Computed values

crystal, system, method, remark, ¹⁷O quadrupolar coupling constant C_Q [MHz], electric field gradient asymmetry parameter
low-density amorphous InGaZnO₄ (4.75 g/cm³), "O atom (bonded to 1 In and 2 Zn; 2.87 Å from the defect) at an O vacancy (charge 0; the missing O was bonded to 1 Ga and 2 Zn; nearest metals Ga at 1.5 Å, Zn at 1.7 Å, Zn at 2.8 Å, In at 3.1 Å and Ga at 3.6 Å)", r2SCAN meta-GGA, such values missed their lab check; a learned potential made the glass, 5.48, 0.43